monoclinic zirconium trisulfide (P2$_{1}$/m) was studied in HSE06+D3, where its lowest zone-centre optic mode frequency (negative when imaginary) equals 77.77 cm^-1.

Within DFT (r2SCAN), PtZnSi4N4 (P42/mcm) is found to have a lowest zone-centre optic mode frequency (negative when imaginary) of -30.67 cm^-1.

Within DFT-LDA, rhombohedral GeAs$_{2}$Te$_{4}$ (R-3m) (under biaxial strain of +2.4% in the (0001) plane) is found to have a lowest zone-centre optic mode frequency (negative when imaginary) of -68.80 cm^-1.

PbSiS2Se2 (C2) was studied in DFT (PBEsol), where its lowest zone-centre optic mode frequency (negative when imaginary) equals 37.68 cm^-1, its average κ$_{L}$ at 300 K equals 0.802 W m-1 K-1 and its isotopically pure lattice thermal conductivity κ$_{pure}$ at 300 K, averaged over x, y and z equals 0.809 W m-1 K-1.

monoclinic AlGa$_{3}$P$_{3}$Sb (Cm) was studied in DFT (r2SCAN), where its lowest zone-centre optic mode frequency (negative when imaginary) equals 62.18 cm^-1.

rhombohedral Pt$_{3}$VY$_{2}$ (R-3m) was studied in PET-OMat-S (machine-learned potential), where its lowest zone-centre optic mode frequency (negative when imaginary) equals 66.61 cm^-1.

Within SevenNet-l3i5 (machine-learned potential), tetragonal NiPd$_{2}$ (I4/mmm) (remark: doubtful: it relaxed to a cell whose proportions differ from the given one's by over 8%) is found to have a lowest zone-centre optic mode frequency (negative when imaginary) of 126.9 cm^-1.

Within DFT (PBEsol), CdZn4S3Te2 (R3m) (+0.75% biaxial strain in the (11-20) plane) is found to have a lowest zone-centre optic mode frequency (negative when imaginary) of 28.04 cm^-1.

Na3TeF (Pm-3m) (+2.4% uniaxial strain along [111]) was studied in DFT (r2SCAN), where its lowest zone-centre optic mode frequency (negative when imaginary) equals 100.4 cm^-1, its average ε$_{∞}$ equals 3.699, its direction-averaged n(0) equals 1.923 and its refractive index difference n$_{e}$ − n$_{o}$ equals 0.018.

Within DFT (PBEsol), Cd6TiO8 (Fm-3m) is found to have a lowest zone-centre optic mode frequency (negative when imaginary) of 54.91 cm^-1.

tetragonal CoCu$_{2}$Ba$_{2}$O$_{2}$S$_{2}$ (I4/mmm) (under 3 GPa pressure) was studied in PET-OMat-S (machine-learned potential) (remark: doubtful: it relaxed to a cell whose proportions differ from the given one's by over 8%), where its lowest zone-centre optic mode frequency (negative when imaginary) equals 52.69 cm^-1.

Within DFT (r2SCAN), rhombohedral Al$_{3}$Ga$_{2}$P$_{3}$As$_{2}$ (R3m) (under biaxial strain of +0.5% in the (0001) plane) is found to have a lowest zone-centre optic mode frequency (negative when imaginary) of 53.90 cm^-1, an average ε$_{∞}$ of 8.655 and a direction-averaged n(0) of 2.942.

Within DFT-LDA, cubic AlCa$_{3}$O (Pm-3m) (uniaxial strain ε = +1% along [110]) is found to have a lowest zone-centre optic mode frequency (negative when imaginary) of 144.9 cm^-1.

Within r2SCAN+rVV10, monoclinic WSTe (C2/m) is found to have a lowest zone-centre optic mode frequency (negative when imaginary) of -190.1 cm^-1.

Within DFT (PBEsol), tetragonal HgAu$_{2}$SiS$_{4}$ (I-42m) is found to have a lowest zone-centre optic mode frequency (negative when imaginary) of -30.81 cm^-1.

RuB (P-6m2) (+1.2% biaxial strain in the (11-20) plane) was studied in PET-OMAD-S (machine-learned potential), where its lowest zone-centre optic mode frequency (negative when imaginary) equals 538.6 cm^-1.

monoclinic Mg$_{2}$Sb$_{2}$O$_{7}$ (C2/m) was studied in DFT (r2SCAN), where its lowest zone-centre optic mode frequency (negative when imaginary) equals 66.45 cm^-1, its average ε$_{∞}$ equals 3.209 and its direction-averaged n(0) equals 1.791.

Ga5AlN4As2 (P3m1) (on the lattice of Ga5AlN4P2) was studied in DFT (PBEsol), where its lowest zone-centre optic mode frequency (negative when imaginary) equals 31.16 cm^-1.

Within DFT (r2SCAN), RbPtO6I (P312) is found to have a lowest zone-centre optic mode frequency (negative when imaginary) of 68.95 cm^-1, an average ε$_{∞}$ of 3.701, a direction-averaged n(0) of 1.924 and a refractive index difference n$_{e}$ − n$_{o}$ of -0.523.

SnFe3Ge2 (P6/mmm) was studied in DFT (r2SCAN), where its lowest zone-centre optic mode frequency (negative when imaginary) equals 68.43 cm^-1.

Within DFT (r2SCAN), rhombohedral MoY$_{6}$O$_{12}$ (R-3) (+4.5% [11-20]/[1-100] shear strain) is found to have a lowest zone-centre optic mode frequency (negative when imaginary) of 106.5 cm^-1, an average ε$_{∞}$ of 4.459 and a direction-averaged n(0) of 2.111.

rhombohedral ScLaO$_{2}$ (R-3m) (under 12 GPa pressure) was studied in SevenNet-0 (machine-learned potential), where its lowest zone-centre optic mode frequency (negative when imaginary) equals 68.97 cm^-1.

Within DFT (r2SCAN), TaNO (I41md) is found to have a lowest zone-centre optic mode frequency (negative when imaginary) of 99.43 cm^-1, an average ε$_{∞}$ of 6.691 and a direction-averaged n(0) of 2.587.

PbO2 (Pnnm) (at 1.5 GPa) was studied in DFT (PBEsol) (remark: doubtful: the cell may not be fully relaxed), where its lowest zone-centre optic mode frequency (negative when imaginary) equals -38.16 cm^-1.